First-principles data

gas-phase reaction B(NH2)(NMe2)2 → B(NMe2)2 + NH2 / a collision-limit estimate on PBE0-D3(BJ) (remark: not checked against measurements) / upper bound on log10(k∞/s⁻¹) at 200 °C -36.1 / upper bound on log10(k∞/s⁻¹) at 300 °C -26.5 / upper bound on log10(k∞/s⁻¹) at 400 °C -19.8
Si0.5Ge0.5(100)-(2×1), with one H on each dimer atom, Cl atom (bonded to Si of the surface) of reacted ClF3 (split into Cl (on Si) and 3 × F (on Si)), coverage 0.82 per nm² / HSE06 ΔSCF on r2SCAN+rVV10 geometries (remark: not checked against measurements; one random arrangement of the alloy; other products may be lower) / ΔEB(Cl 2p3/2) relative to Cl bound to 3 F in ClF3(g) -9.42 eV
ZB GaN containing 8.33% lithium and 8.33% niobium (cation basis), zero pressure, one Ga40Li4Nb4N48 SQS / r2SCAN+rVV10 / ECN(Ga) 3.9 / average bond length of Ga 1.943 Å / ECN(Nb) 3.9 / average bond length of Nb 1.942 Å / ECN(Li) 3.7 / average bond length of Li 2.025 Å
added copper atom in amorphous SiO2 of low density, for q = -1, averaged over cells with only the lowest-energy site of each counted / r2SCAN meta-GGA (remark: this method missed its lab check; the glass is a bond-switching model) / dNN of Cu 1.94 Å
formation of CH3CH(CH3)CH3* and RuCl3* from Ru(CH3CH(CH2)CH3)Cl3* and H* on the Al termination of RuAl(100) / harmonic transition-state theory on r2SCAN+rVV10//rev-vdW-DF2 (remark: the same calculation in rev-vdW-DF2 missed its lab check on barriers; a bond is so stretched that an adsorbate may be little more than its pieces) / log10(k_rev/s⁻¹) at 300 °C, per site at unit coverages 11.3
alpha-Ga2O3, Sb_Ga, q = +2, n_def = 1 × 10²⁰ cm⁻³, no scattering by free carriers / HSE06 (partly with r2SCAN force constants) + T-matrix and Boltzmann transport (remark: the same calculation in r2SCAN missed its lab check on dopants that give free carriers) / average mass-only phonon-defect scattering rate at 1.5 THz 0.17 ns⁻¹ / average mass-only phonon-defect scattering rate at 2 THz 0.69 ns⁻¹ / average mass-only phonon-defect scattering rate at 3 THz 9.3 ns⁻¹ / average mass-only phonon-defect scattering rate at 4 THz 33 ns⁻¹ / average mass-only phonon-defect scattering rate at 6 THz 23 ns⁻¹ / average mass-only phonon-defect scattering rate at 8 THz 23 ns⁻¹
gas-phase reaction Mo(CO)5(PMe3) → Mo(CO)5 + PMe3 / a collision-limit estimate on ωB97M-V//PBE0-D3(BJ) (remark: not checked against measurements) / upper bound on log10(k∞/s⁻¹) at 200 °C -2.9 / upper bound on log10(k∞/s⁻¹) at 300 °C 0.8 / upper bound on log10(k∞/s⁻¹) at 400 °C 3.4
gas-phase dissociation C3H8 → iPr + H, parent molecule: propane / r2SCAN-D4//ωB97X-D3(BJ) (remark: not checked against measurements) / bond dissociation energy at 0 K 3.89 eV
trigonal Ta2C in P-3m1, #164, Al_C, rich conditions defined by equilibrium with the elemental solids or by vacancy formation energies falling to zero, other intermetallic or compound phases disregarded / optB86b-vdW on r2SCAN geometries (remark: not checked against measurements) / defect formation energy of dissolved Al, Ta-rich chemical potentials, bulk Al reference 4.43 eV / defect formation energy of dissolved Al, C-rich chemical potentials, bulk Al reference 6.42 eV
gaseous Re(NH2), name: amidorhenium / CCSD(T)//ωB97X-D3(BJ) (remark: not checked against measurements) / vertical IE 7.22 eV / adiabatic ionization energy 7.20 eV / EA_vert 0.63 eV
wurtzite-type Al0.67Sc0.33N substituted with calcium on 12.5% of the cation sites and compensating nitrogen vacancies on 4.17% of the nitrogen sites, cell relaxed to zero stress, single Al26Sc16Ca6N46 SQS, lowest-energy polarization inversion path found with no imposed uniformity, 48 f.u. / HSE06 on r2SCAN+rVV10 geometries / computed energy band gap (at the transition state) 2.29 eV
gaseous RuH2(PF3)4⁺, doublet, cation of: dihydridotetrakis(trifluorophosphine)ruthenium / ωB97X-D3(BJ) / stockholder (Hirshfeld) charge on Ru 0.09 e / partial charge per H atom (Hirshfeld) -0.02 e / least positive Hirshfeld charge on one trifluorophosphine ligand 0.23 e / most positive Hirshfeld charge on one trifluorophosphine ligand 0.25 e / unpaired spin population on ruthenium from Hirshfeld analysis 0.58 / Hirshfeld spin population on each H atom 0.00
gas-phase dissociation Hf(vinyl)(OMe)3 → Hf(OMe)3 + C2H3 / B2GP-PLYP-D3(BJ)//ωB97X-D3(BJ) (remark: not checked against measurements) / bond dissociation energy at 0 K 3.77 eV
Ga-Zn-O in the amorphous phase (Ga:Zn at. ratio 1:1), Ga atom (bonded to 5 O; 2.35 Å from the defect) at interstitial H (charge +1; as a hydroxyl; nearest metals Ga at 2.3 Å, Zn at 2.3 Å, Ga at 2.4 Å, Ga at 2.6 Å and Zn at 2.8 Å) / LAK on r2SCAN geometries (remark: such values missed their lab check; a learned potential made the glass) / quadrupole interaction constant C_Q of the ⁷¹Ga nucleus 11.4 MHz
the gas-phase reaction SnH3Et → SnH4 + C2H4 / ωB97M(2)//PBE0-D3(BJ) (remark: not checked against measurements) / reaction enthalpy at 298 K 106.0 kJ/mol
Cu(111) (clean surface), tricarbonyl(2,3-dimethylbutadiene)ruthenium adsorbed on a full inhibitor layer of butanethiol (bound by BuSH → C4H9S* + ½ H2; 6.1 per nm²), less one molecule per cell,, slab cell with a surface area of 1.48 nm² / transition-state theory on r2SCAN+rVV10 (remark: not checked against measurements; with estimated vibrations) / log10 of the first-order rate constant for molecular desorption in s⁻¹ at 150 °C 12.5
N-MoF5* on AlN(0001) (surface Al terminated by 75% NH2 and 25% NH3), formed by reaction of MoF6 with N-H* and elimination of HF, H2 adsorbed, slab cell with a surface area of 1.00 nm² / ωB97M-V//r2SCAN+rVV10 (remark: not checked against measurements; the polar slab has an unscreened field; the precursor's own reaction is doubtful; the reference surface relaxed to a lower form) / adsorption energy for molecular (undissociated) adsorption, negative if favorable -0.11 eV
hydroxylated wurtzite ZnO(0001) with 5.6×10¹⁴ cm⁻² bridging OH groups, reaction O-H* + SnMe4 → O-SnMe3* + CH4 (first ligand exchange), lateral cell area of 1.08 nm² / r2SCAN+rVV10 (remark: not checked against measurements; the polar slab has an unscreened field) / reactant adsorption energy (negative if bound) -0.65 eV / reaction energy ΔE, separated reactants → separated products -0.98 eV / E_rxn at the most stable site found (separated products vs. separated reactants) -1.08 eV / pre-desorption reaction energy, from separated reactants to adsorbed products -1.26 eV / E_des of the gaseous product 0.28 eV
amorphous In-Zn oxide (In:Zn = 1:1), H atom (of a hydroxyl; nearest O at 0.972 and 2.39 Å; its O has Zn at 2.04 Å (which has 4 O), Zn at 2.12 Å (4 O), Zn at 2.21 Å (5 O)) at interstitial H (charge -1; as a hydroxyl; nearest metals Zn at 2.4 Å, Zn at 2.6 Å, Zn at 2.7 Å, Zn at 2.7 Å and Zn at 2.9 Å) / r2SCAN meta-GGA (remark: such values missed their lab check, which had only other elements; a learned potential made the glass; it may ionize in a larger cell; metals trap two of the electrons, and in HSE06 such forms are almost never as stable as charge +1; includes a lasting rearrangement of the glass) / ²H quadrupolar coupling constant (C_Q) 0.284 MHz / electric-field-gradient (EFG) asymmetry η 0.06
gas-phase reaction RhF3 → RhF2 + F / PBE0-D3(BJ) (remark: not checked against measurements) / reaction enthalpy at 298 K 245.6 kJ/mol / reaction entropy at 298 K and 1 bar 113 J/(mol K)
amorphous Al2O3 surface bearing 7.2 OH groups per nm², reaction [C5H7O2]* + AlMe2(OiPr) → Me* + [C5H7O2]AlMe(OiPr)* (AlMe2(OiPr) = isopropoxodimethylaluminium) at a full inhibitor layer of acetylacetone (enol) (bound by Hacac + OH* → C5H7O2* + H2O; 3.6 per nm²), less one molecule per cell,, slab cell with a surface area of 1.11 nm² / ωB97M-V//r2SCAN+rVV10 (remark: not checked against measurements; one patch of a glass that a learned potential made; the slab has a lower form) / energy change of reaction from isolated reactants to adsorbed products -0.97 eV
Ni at the coincidence interface of Ru(0001) with Ti-terminated TiN(111), one solute atom per 1.01 nm², matched at 16:13 surface cells, rotated by 13.9°, TiN strained by 0.3% and 0.3% / RPBE (remark: the same calculation in r2SCAN missed its lab check; an idealized interface, with no sites tried inside the TiN; the conductor would break within itself first) / ΔW_sep per solute atom (Rice-Wang), solute on the Ru fracture surface, negative for embrittlement 0.11 eV
N2H4/Ru(0001) / detailed balance with unit sticking on optB88-vdW//rev-vdW-DF2 (remark: the same calculation in rev-vdW-DF2 missed its lab check on binding energies) / log10 of the desorption rate constant in s⁻¹ at 200 °C 0.0 / log10 of the desorption rate constant in s⁻¹ at 300 °C 2.9 / log10 of the desorption rate constant in s⁻¹ at 400 °C 5.0
hydrogenated amorphous silicon carbonitride (SiCN:H) with 39% H (modelled as Si36N22C28H54), reaction Si-CH3 + HBr → Si-Br + CH4 of one molecule with one Si-CH3 bond, at one 1.86 Å bond picked as typical, with the attacked Si bonded to 2 N and 2 C, and the leaving C to 3 H and 1 Si at angles of 110°, 111° and 112° to the bond, with the molecule beside it, before it reacts / r2SCAN+rVV10 (remark: the glass is a bond-switching model) / d(Si–C) between the attacked and leaving atoms 1.86 Å / r(Si_attacked–Br_molecule) 4.29 Å / distance between the Br of the molecule and the transferred H 1.44 Å / separation between the departing carbon and the hydrogen being transferred 3.15 Å
an extra Ga atom in hydrogenated amorphous silicon carbonitride (SiCN:H) with 21% H, charge 0, mean over cells' lowest sites / r2SCAN meta-GGA (remark: the glass is a bond-switching model; the guest binds to a flaw of the glass in some cells) / net atomic charge of Ga from Bader analysis 0.97 e / total magnetic moment 1 Bohr magnetons
α-cristobalite SiO2(101) surface with a single-silanol density of 4.9 nm⁻², reaction O-Hf(OMe)3* + H2S → O-Hf(OMe)2(SH)* + MeOH (co-reactant's ligand exchange; following O-H* + Hf(OMe)4 → O-Hf(OMe)3* + MeOH; the grafted Hf is bonded to one O and one OH of the surface), lateral cell area of 1.63 nm² / ωB97M-V//r2SCAN+rVV10 (remark: r2SCAN+rVV10 missed its lab check on barriers) / Ea (relative to the adsorbed state) 0.36 eV / energy of the transition state above the separated reactants -0.09 eV / reverse barrier height with respect to the products in their adsorbed state 0.50 eV / max(Ej − Ei) over all states i and later states j of the reaction path, including the desorbed state 0.88 eV
the gas-phase dissociative ionization e⁻ + HfCl3(OH) → HfCl3 + OH⁺ + 2 e⁻ / ωB97M-V//ωB97X-D3(BJ) (remark: not checked against measurements) / reaction threshold energy from thermochemistry at 0 K 18.76 eV
CCCCC* dissociation into CCCC* and C* on the Si-terminated NbSi2(10-12) surface / optB88-vdW//rev-vdW-DF2 (remark: the same calculation in rev-vdW-DF2 missed its lab check; the surface itself rearranges) / activation energy (Ea) relative to the adsorbed reactant state 1.33 eV
hexagonal YRu3B2 in P6/mmm, #191, structure optimized with r2SCAN / DFT (PBEsol) / ρ₀λ product along a (constant mean free path approximation) 13.2 ×10⁻¹⁶ Ω m² / (ρ₀λ)_c, constant mean free path 8.81 ×10⁻¹⁶ Ω m² / resistivity scaling figure of merit ρλ (constant-λ approximation, from orientation-averaged σ) 11.3 ×10⁻¹⁶ Ω m²
parallel InSe bilayer along the AbbA BccB → AbbA CaaC sliding path, strain: -1% biaxial, stacking order: bottom → top, anions: uppercase / HSE06-D3(BJ) on r2SCAN+rVV10 geometries (remark: not checked against measurements) / change in the electrostatic potential rise from the vacuum below to the vacuum above 6.9 mV / out-of-plane 2D switchable polarisation (magnitude of ΔPz/2) 0.030 pC/m
H interstitial in amorphous In-Ga-Zn-O (In:Ga:Zn = 3:2:1), 174-atom model no. 6, EF = E_CBM, chemical potential from ½H2 / HSE06 (relaxed in HSE06) (remark: a learned potential made the glass; the activation energy is too high, to judge by measurements) / formation plus migration energy for long-range diffusion, from the lowest-energy site, charge state +1 0.24 eV
N on O's site in amorphous In-Ga-Zn oxide (In:Ga:Zn = 4:1:1), at an O site originally bonded to In at 2.04 Å, In at 2.09 Å, In at 2.12 Å, Fermi level at the conduction band minimum, against ½N2 and ½O2 / DD-PBE0 (remark: a learned potential made the glass; not checked against measurements, and a related check on crystals missed; a single hole may be bound too weakly; one site in one model) / energy required to form the defect in charge state 0 4.60 eV